Computed values

With hybrid DFT (HSE06), we obtain for Al$_{3}$BP$_{4}$ [Pmm2] a calculated band gap of 1.71 eV.